DFT results

With ωB97M-V//ωB97X-D3(BJ), we obtain for the breakup of the loosely bound anionic complex NHF2⁻ into free H⁻ and neutral NF2 in vacuum (remark: not checked against measurements) a dissociation energy at 0 K of 4.14 eV.
Calculations on the gas-phase dissociation Ru(allyl)Br(CO)2⁻ → Ru(allyl)(CO)2 + Br⁻ with ωB97M-V//ωB97X-D3(BJ) (remark: not checked against measurements) yield a dissociation energy at 0 K of 1.29 eV.
Calculations on the dissociation of Nb(O)H3⁻ into Nb(O)H2⁻ and H in the gas phase with ωB97M-V//ωB97X-D3(BJ) (remark: not checked against measurements) yield a dissociation energy at 0 K of 2.99 eV.
Calculations on the gas-phase dissociation RuCpMe⁺ → RuCp + CH3⁺ with ωB97M-V//ωB97X-D3(BJ) (remark: not checked against measurements) yield a dissociation energy at 0 K of 5.71 eV.